When Na7AsS2 (Cmcm, no. 63) is calculated with HSE06+D3, the formation energy from the elements is -0.96 eV/atom.